RPBE//rev-vdW-DF2 run on the reaction Rh(acac)(cod)* + H* → Rh(cod)* + Hacac* on Rh(100), Hacac: acetylacetone (enol), acac: acetylacetonate, cod: 1,5-cyclooctadiene (remark: this method puts whole depositions too far uphill) finished: reaction energy with each species adsorbed separately = -0.85 eV
PBEsol + harmonic transition-state theory on rescaled r²SCAN geometries and vibrations run on Ta4N5 (I4/m), B migration by the interstitial mechanism, in the fastest direction, along [001] (remark: not checked against measurements; the barrier for three-dimensional diffusion is at rougher settings; one hop wasn't confirmed by a DFT saddle, so a barrier may be higher; a lower path may have been missed; most of the impurity would be trapped at vacancies, so a measured diffusivity would be lower) finished: common logarithm of the diffusion constant in m² s⁻¹ at 100 °C = -44.8, common logarithm of the diffusion constant in m² s⁻¹ at 400 °C = -27.4, common logarithm of the diffusion constant in m² s⁻¹ at 800 °C = -19.4, apparent activation energy of the diffusion coefficient at 400 °C = 2.88 eV, base-10 logarithm of the Arrhenius prefactor for diffusion in m²/s at 400 °C = -5.9
LAK on r²SCAN geometries run on amorphous In-Ga oxide (In:Ga = 1:1), O atom (bonded to 1 In and 2 Ga; 3.04 Å from the defect) at an O vacancy (charge 0; the missing O was bonded to 2 In and 2 Ga; nearest metals In at 2.0 Å, Ga at 2.0 Å, Ga at 2.4 Å, In at 2.9 Å and In at 3.4 Å) (remark: such values missed their lab check; a learned potential made the glass) finished: C_Q(¹⁷O) = 4.69 MHz
r2SCAN meta-GGA run on monoclinic HfO2 (#14), Sr dopant on a Hf site neighboring an interstitial F atom, charge state -3 finished: Bader atomic charge at a single O site (distance to defect centre: 2.1 Å) = -1.28 e, Bader atomic charge at a single O site (distance to defect centre: 2.2 Å) = -1.27 e, Bader atomic charge at a single O site (distance to defect centre: 2.7 Å) = -1.35 e, Bader atomic charge at a single O site (distance to defect centre: 2.8 Å) = -1.28 e, Bader atomic charge at a single Hf site (distance to defect centre: 2.8 Å) = 2.64 e, Bader atomic charge at a single O site (distance to defect centre: 2.9 Å) = -1.30 e
optB86b-vdW on r²SCAN geometries run on WC (#187), Rh dopant on a C site (remark: not checked against measurements) finished: heat of solution of rhodium (references: bulk Rh, diamond-phase carbon) = 7.41 eV
LAK on r²SCAN geometries run on InAlP2 (P-4m2) with Cd on 12.5% of the In sites (1.4×10²¹ cm⁻³), ordered alloy, periodic array of neutral dopants, at the undoped r2SCAN lattice, no spin-orbit coupling (remark: not checked against measurements) finished: free holes per dopant = 1
optB88-vdW//rev-vdW-DF2 run on Al(iPr-amd)(CH3) adsorbed on the aluminum-terminated Ni2Al3(10-11) slab, iPr-amd: N,N'-diisopropylacetamidinate (remark: the same calculation in rev-vdW-DF2 missed its lab check) finished: formation energy relative to Al(s), CH4(g), NH3(g) and H2(g) = 3.83 eV
r²SCAN ΔSCF on r²SCAN+rVV10 geometries run on bare GaAs(110), surface Ga atom (bonded to 3 As, and to N of the adsorbate; 0.3 Å below the adsorbate-free surface's top heavy atom; one of 2 alike) beside intact adsorbed Ti(NMe2)4, coverage 0.74 per nm² (remark: its lab check passed, but had no case like this) finished: XPS chemical shift of Ga 2p3/2 from the substrate component = -0.07 eV, Ga 2p3/2 XPS shift due to initial-state effects, measured from the substrate's own peak = -0.30 eV, screening component of the substrate-referenced gallium 2p3/2 binding-energy shift = 0.23 eV
optB86b-vdW on r²SCAN geometries run on IrSi (Pnma), Pt migration by the vacancy mechanism, on Ir's site, paired with a vacancy of Ir, axes b < a < c (remark: the same calculation in r2SCAN missed its lab check; an upper bound) finished: activation energy for diffusion with a frozen-in vacancy concentration = 2.76 eV
RPBE//r²SCAN+rVV10 run on monolayer H-terminated Ge(111) (one H per top Ge atom) after uptake of a further 9.6 H atoms per nm², removal of one surface atom as GeH2(g), surface unit cell of 1.25 nm² (remark: not checked against measurements; a rebuilt layer, which a real surface needn't reach; an upper bound) finished: ΔE_removal at the most favorable site found, with any ligands drawn from the surface = 1.72 eV
spin-polarized r²SCAN+rVV10 on geometries relaxed without spin run on a shorted capacitor of wurtzite Al0.67Sc0.33N (0001) between Pt(111) electrodes, 8 cation planes thick, ordered alloy with zigzag chains of the rarer cation, fcc Pt strained to fit the film, abrupt single-domain model, polarized from bottom to top, with one N vacancy in the layer of cation plane 3 from the bottom, one per 55 Å², neutral cell (remark: not checked against measurements) finished: uncorrected vacancy formation energy referenced to N2 at 0 K = 3.96 eV
optB88-vdW//rev-vdW-DF2 run on the reaction cyclo[CH(SiCl2)CHCHCHCH]* → cyclo[CH(SiCl)CHCHCHCH]* + Cl* on Mo/Si-terminated tetragonal MoSi2(110) (remark: not checked against measurements) finished: reaction energy with each species adsorbed separately = -0.01 eV
r²SCAN+rVV10 run on α-cristobalite SiO2(101) with 4.9 single silanols per nm², reaction O-SiH3* + iPrOH → O-SiH2(OiPr)* + H2 (co-reactant's ligand exchange; following O-H* + SiH3(NiPr2) → O-SiH3* + HNiPr2; the grafted Si is bonded to one O of the surface), 1.63 nm² cell finished: d_Si–O (newly formed bond, final state) = 1.65 Å, d_H–O (newly formed bond, final state) = 0.99 Å
r²SCAN on HSE06 geometries run on 4H-SiC, Mg dopant on a Si site neighboring interstitial C, 4H polytype, charge +1, spin 1/2, on the quasi-cubic site of Si, about Cs symmetry, nucleus: Si with 4 C at 1.87 to 1.88 Å, 2.52 Å from the atom with the most spin, mean of 2 alike (remark: the isotropic part lacks core polarization) finished: ²⁹Si isotropic hyperfine coupling constant = -44.8 MHz, anisotropic ²⁹Si hyperfine constant b (A∥ = a + 2b) = -1.98 MHz
HSE06 hybrid DFT run on beta-Si3N4 (#176), C dopant on a N site neighboring a Mg dopant on a Si site, charge 0, spin 1/2, on the N site with 3 Si at a mean 1.73 Å, about C1 symmetry, nucleus: N with 3 Si at 1.73 to 1.74 Å, 2.75 Å from the atom with the most spin finished: ¹⁴N principal hyperfine coupling constant (smallest in magnitude) = 7.01 MHz, intermediate-magnitude principal value of the ¹⁴N hyperfine tensor = 7.09 MHz, largest-magnitude principal value of the ¹⁴N hyperfine tensor = 15.9 MHz, core-polarization contribution to the ¹⁴N isotropic hyperfine coupling constant = -2.67 MHz
rev-vdW-DF2 run on HCOOH* + Br* → HCOO* + HBr* step on the (111) surface of Mo (remark: not checked against measurements) finished: reaction energy with each species adsorbed separately = 1.43 eV
HSE06 hybrid DFT run on rhombohedral perovskite LaAlO3, Fe dopant on an Al site, total spin moment of 5 μB in the 0 charge state and 4 μB in the -1 charge state (remark: such energies were too low in their lab check) finished: vertical emission energy for recombination of a conduction band electron with the defect in charge state 0 = 0.78 eV, vertical optical ionization energy, electron to the conduction band, initial charge state -1 = 2.80 eV, vertical emission energy for radiative hole capture at charge state -1 = 2.66 eV, vertical absorption energy for exciting a valence band electron to the defect at charge 0 = 4.68 eV
transition-state theory with Eckart tunneling on PBE0-D3(BJ)//ωB97X-D3(BJ) (ωB97X-V for some structures) run on the gas-phase protolysis RuO(NH2)2F2 + NH3 → RuO(NH2)3F + HF (remark: the same calculation in ωB97M-V missed its lab check on rates) finished: log10 k at 100 °C (high-pressure limit, k in cm³ molecule⁻¹ s⁻¹) = -17.5, log10 k at 200 °C (high-pressure limit, k in cm³ molecule⁻¹ s⁻¹) = -16.7, log10 k at 300 °C (high-pressure limit, k in cm³ molecule⁻¹ s⁻¹) = -16.2, log10 k at 400 °C (high-pressure limit, k in cm³ molecule⁻¹ s⁻¹) = -15.8
optB86b-vdW on r²SCAN geometries run on Mo3Al (Pm-3n), Os on Mo's site (remark: not checked against measurements) finished: defect formation energy of dissolved Os, chemical potentials fixed by bulk Os and bulk Mo = 0.26 eV
r2SCAN meta-GGA run on amorphous In-Ga-Zn oxide (In:Ga:Zn = 2:1:2), O atom (bonded to 2 In and 1 Ga at 1.85 to 2.16 Å), defect-free, quenched sample 6 (remark: such values missed their lab check; a learned potential made the glass) finished: C_Q(¹⁷O) = 4.56 MHz, quadrupole asymmetry parameter η = 0.48
r²SCAN ΔSCF on r²SCAN+rVV10 geometries run on bare cubic TaN(100), distorted, surface Ta atom (bonded to 5 N, and to Zn and C of the adsorbate; 0.6 Å below the adsorbate-free surface's top heavy atom; one of 2 alike) beside intact adsorbed ZnEt2, coverage 0.65 per nm² (remark: its lab check passed, but had no case like this; the thin slab distorts; the surface is metastable, as it has a lower form; the slab is probably too thin, so it may be 0.4 eV off) finished: XPS chemical shift of Ta 4f7/2 from the substrate component = -0.16 eV, Ta 4f7/2 XPS shift due to initial-state effects, measured from the substrate's own peak = -0.25 eV, screening component of the substrate-referenced tantalum 4f7/2 binding-energy shift = 0.09 eV
r²SCAN+rVV10 run on clean InP(001)-2×4 with mixed dimers, reaction Sb2(g) → Sb2* (adsorption of a growth species), 2.77 nm² cell (remark: a bond of the slab itself opens; its k-points omit Γ, so the gap may be too wide) finished: highest occupied level of the slab before adsorption, relative to vacuum = -4.67 eV, LUMO of the slab before adsorption vs. vacuum = -3.30 eV, E_HOMO (vs. vacuum) of the slab with the adsorbed molecule = -4.61 eV, lowest unoccupied orbital energy of the slab–adsorbate system, relative to vacuum = -3.45 eV
TASK run on Zn_Si near the a-SiO2/a-InGaZnO4 interface (model 2), interface 2, depth 1.6 Å into a-SiO2, 4 oxygen neighbors (remark: one site in one model; shallow levels aren't counted; includes a wider rearrangement of the stack) finished: most stable defect charge state with the Fermi energy at the amorphous InGaZnO4 valence-band edge = 1 e, most stable charge state when EF lies at the CBM of a-InGaZnO4 = -2 e
rev-vdW-DF2 run on reaction HfCp2NCl* + H* → HfCp2N* + HCl* on Hf/N-terminated HfN(100) (remark: this method missed its lab check; a much lower path may exist; only an estimate, as no saddle converged; a reactant or product has no intact minimum) finished: activation energy relative to the separately adsorbed reactants = 3.41 eV